DFT results

Compound & Symmetry & Case & Method & Remark & Result \\
\hline
a-In–Ga–Zn–O with cation ratio In:Ga:Zn = 1:3:2 & - & O atom (bonded to 1 In and 2 Ga; 3.95 Å from the defect) at interstitial H (charge +1; as a hydroxyl; nearest metals Ga at 2.5 Å, Ga at 2.6 Å, In at 2.9 Å, In at 3.3 Å and Zn at 3.5 Å) & LAK on r2SCAN geometries & such values missed their lab check; a learned potential made the glass & NQCC C_Q for ¹⁷O 4.62 MHz \\
ZrO$_{2}$ (polar orthorhombic Pca2₁) doped with Sr on 3.12% of the cation sublattice and charge-balanced by vacancies on 1.56% of O sites & - & (001) film at -2% biaxial strain, one quasi-random Zr31SrO63 cell, lowest unconstrained path found for polarization reversal in 32 formula units & LDA & not checked against measurements; the path passes a structure below both polar states & ΔE$_{sw}$ (switching barrier) 26.9 meV per formula unit \\
the reaction Mo(CH3C(O)CC(CH3)O)* → Mo* + CH3C(O)CC(CH3)O* on Mo(110) & - & - & rev-vdW-DF2 & - & Mo-O bond length in the transition state (breaking bond) 2.61 Å; magnitude of the TS imaginary frequency with the slab atoms held fixed 85 1/cm; Bader charge on the adsorbate in the transition state (net) -1.58 e; ΔZPE‡ (forward) -0.02 eV \\
reaction Mo((CH3)3CN)2(N(CH3)2)(NH3)* → Mo((CH3)3CN)2(N(CH3)2)(NH2)* + H* on Mo/N-terminated β-Mo2N(001) & - & - & harmonic transition-state theory on rev-vdW-DF2 & this method missed its lab check on barriers; the program warned about an electronic state; only an estimate, as no saddle converged & log10 k$_{f}$(200 °C) in s⁻¹ 8.3; log10 k$_{f}$(300 °C) in s⁻¹ 9.0; log10 k$_{f}$(400 °C) in s⁻¹ 9.5; log10 of the backward rate constant in site⁻¹ s⁻¹ at 300 °C and unit coverages -4.6 \\
amorphous oxide of In and Ga in the atomic ratio 3:1 & - & In atom (bonded to 6 O; 2.65 Å from the defect) at interstitial H (charge -1; as a hydroxyl; nearest metals In at 2.6 Å, Ga at 2.8 Å, Ga at 2.8 Å, In at 2.9 Å and Ga at 3.0 Å) & r²SCAN & not checked against measurements; a learned potential made the glass; it may ionize in a larger cell; metals trap two of the electrons, and in HSE06 such forms are almost never as stable as charge +1; without the cell's charged background, about 0.2 eV higher per unit of positive charge; with the core hole its sign may differ & initial-state In 1s core-level binding energy shift relative to the In average in the defect-free film -0.38 eV; ΔE$_{B}$(In 1s, initial state) with respect to the same site in the defect-free cell -0.37 eV \\
zinc-blende SiC & - & interstitial hydrogen, charge -1, no free-carrier scattering, 1e20 defects/cm³ & HSE06 (partly with r2SCAN force constants) + T-matrix and Boltzmann transport & the same calculation in r2SCAN missed its lab check on dopants that give free carriers; the defect's scattering is probably a little low; may not be converged in the phonon mesh & κ$_{ph}$ at T = 200 K 559 W m⁻¹ K⁻¹; κ$_{ph}$ at T = 400 K 254 W m⁻¹ K⁻¹; κ$_{ph}$ at T = 600 K 169 W m⁻¹ K⁻¹ \\
a free-standing (100) film of 6 cation layers cut from antipolar orthorhombic (Pbca) Hf0.5Zr0.5O2 & - & indexed on a 10.0 × 5.2 × 5.1 Å cell, Hf and Zr in alternate planes, with 2 × (O replaced by 2 F) on each face per 27 Å² cell & PBEsol on r2SCAN+rVV10 geometries & not checked against measurements & γ$_{surf}$ (mean of both faces, relative to the crystal and free HF and H2O at 0 K) -0.92 J/m²; formation energy relative to bulk monoclinic P21/c and gas-phase HF and H$_{2}$O at 0 K -212.2 meV per cation; polymorph energy of the bulk from which the slab was cut, measured from the monoclinic (P21/c) bulk 40.9 meV per cation; ΔE$_{rxn}$ per O exchanged for 2 F (clean-slab reference, HF consumed, H$_{2}$O formed, negative if favored) -2.274 eV; absolute difference in E$_{vac}$ between the top and bottom surfaces 0.00 eV \\
hydroxylated m-ZrO$_{2}$($\bar{1}$11) surface (4.5 bridging OH/nm²) & - & reaction O-H* + Hf(NMe2)4 → O-Hf(NMe2)3* + HNMe2 (Hf(NMe2)4 = tetrakis(dimethylamido)hafnium) at a full inhibitor layer of aniline (bound by aniline + OH* → C6H6N* + H2O; 2.3 per nm²), 1.33 nm² cell & HSE06-D3(BJ)//r2SCAN+rVV10 & not checked against measurements & reaction energy with the products still adsorbed, referenced to the separated reactants -1.73 eV; reaction energy from the separated reactants to the separated products -1.25 eV \\
gas-phase protolysis Ir(acac)(CO)2 + HI → IrI(CO)2 + Hacac & - & Hacac: acetylacetone (enol), acac: acetylacetonate & ωB97X-D3(BJ) & - & molar reaction entropy Δ$_{r}$S at T = 298 K and p = 1 bar 59.8 J/(mol K); ZPE correction to ΔH$_{rxn}$ 10.4 kJ mol⁻¹ \\
gas-phase ion-pair formation e⁻ + InH(OiPr) → In(OiPr)⁺ + H⁻ + e⁻ & - & - & CCSD(T)//ωB97X-D3(BJ) & not checked against measurements & minimum energy thermochemically required for the reaction at 0 K 8.43 eV \\
180° DW on (31$\bar{4}$0) in wurtzite-type AlN & - & an IDB* with a kink every 3½ cells, whose step moves those kinks, at -4% biaxial strain across the polar axis & r²SCAN & not checked against measurements & σ$_{DW}$ 322.2 mJ/m²; domain-wall migration barrier per unit area 223.1 mJ/m²; ΔP across the domain wall 309.0 μC/cm² \\
gas-phase reaction Zn(thd)2 → Zn(thd) + thd & - & thd: 2,2,6,6-tetramethyl-3,5-heptanedionato & PBE0-D3(BJ) & - & d(Zn-O) to the leaving ligand in the reactant 1.931 Å; overall Wiberg-Mayer bond order between the leaving ligand and the rest of the complex 0.42; net charge on the dissociating ligand in the undissociated reactant from Bader analysis -0.69 e; D$_{e}$ to unrelaxed fragments 473 kJ mol⁻¹ \\
hexagonal GaP & No. 186 & (0001) intrinsic stacking fault with ...ABABCACA... stacking & HSE06 on r2SCAN geometries & - & electron potential energy discontinuity at the fault, positive if higher on the cation-face side -0.001 eV \\
oxygen vacancy in low-density amorphous InGaZnO$_{4}$ (5.53 g/cm³) & - & 168-atom sample no. 7, Fermi level at the conduction band minimum, against ½O2 & HSE06 & a learned potential made the glass; not checked against measurements & defect formation energy at the lowest-energy site, q = +2 2.31 eV \\
Al(iPr-amd)(CH3) adsorbed on Co(0001) & - & iPr-amd: N,N'-diisopropylacetamidinate & rev-vdW-DF2 & - & q$_{Bader}$(ads) 0.60 e; ΔΦ upon adsorption (1 adsorbate per 1.33 nm²) -1.20 eV; largest harmonic frequency of the adsorbed species 3035 1/cm \\
NH$_{2}$⁻ loss from ZnF(NH$_{2}$)⁻ to form ZnF in the gas phase & - & - & ωB97M-V//ωB97X-D3(BJ) & not checked against measurements & dissociation energy D_0 3.09 eV \\
free-standing (101) slab of polar orthorhombic (Pca21) HfO$_{2}$ with 8 cation layers & - & polar axis c, at +3% biaxial strain, bare & r2SCAN+rVV10 & the same calculation in HSE06 missed its lab check; it may have no barrier to the lower form; only metastable; the k-mesh can miss a band edge & ionization energy from the bulk VBM at the positive polar surface 5.85 eV; IP (bulk VBM, P⁻ surface) 7.30 eV \\
gaseous CF3I & - & name: trifluoroiodomethane & ωB97M-V//ωB97X-D3(BJ) & - & contribution of iodine 5p atomic orbitals to the molecular orbital that loses an electron on vertical ionization 96 %; rms radius of the hole orbital for vertical ionization 1.5 Å \\
a-SiO$_{2}$ (4.1 Si-CH$_{3}$/nm²) & - & etch step (*O)3Si(CH3) + HF(g) + H2O(g) → (*O)2SiF(CH3) + *OH + H2O(g) (HF breaking the Si-O back bond, with H2O as the proton's relay), at the Si that starts bonded to O at 1.61, O at 1.64, O at 1.66 and C at 1.84 Å, whose 1.66 Å bond breaks, 1.45 nm² cell & rev-vdW-DF2//r2SCAN+rVV10 & not checked against measurements; may include the release of crowding strain; one patch of a glass that a learned potential made; one site of one small amorphous model & reaction energy from separated reactants to separated products -1.59 eV; adsorbed product complex energy with respect to the isolated reactants -2.25 eV \\
wurtzite CdS & P63mc & C on Cd's site & r2SCAN+rVV10 with HSE06 band edges & a further charge may be stable & upper limit of the stable charge-state range 2 e; lowest stable charge state q 0.00 e \\
one Hf atom on free-standing monolayer h-BN with a divacancy & - & - & RPBE on r2SCAN+rVV10 geometries & the same calculation in r2SCAN+rVV10 missed its lab check & −ΔE$_{ads}$ at the most stable site, relative to the free atom 8.45 eV; transition-state energy relative to the isolated atom, for passage through the sheet -7.23 eV; energy at the most stable site relative to an adatom on the pristine sheet -8.33 eV; relative energy of the pass-through transition state (zero: adatom on pristine sheet) -7.10 eV \\
monoclinic Ga$_{2}$O$_{3}$ & - & complex of carbon at the oxygen position and interstitial hydrogen, charge +1, at a 3-fold site of O, C1 symmetry, local vibrational mode: the 2nd highest of 4, a bend or wag of H across its bond to O & HSE06 at r2SCAN's lattice & - & harmonic frequency calculated in the 80-atom host supercell with one k-point 1387 1/cm \\
Al(CH$_{3}$CH(CH$_{2}$)CH$_{3}$)/IrAl(110) (Al/Ir-terminated) & - & - & r2SCAN+rVV10//rev-vdW-DF2 & the same calculation in rev-vdW-DF2 missed its lab check & E$_{f}$ [reference phases: Al(s), CH$_{4}$(g), H$_{2}$(g)] 0.63 eV \\
interstitial H in a stack of amorphous HfO$_{2}$ between TiN(001) electrodes with 5.2 extra O per nm² & - & 2.4 Å from the electrode's outer plane at interface 1, 8.6×10¹³ per cm² & r²SCAN & one site in one model; only its sign was checked against measurements & electron injection barrier shift (positive = EWF increase) -0.08 eV \\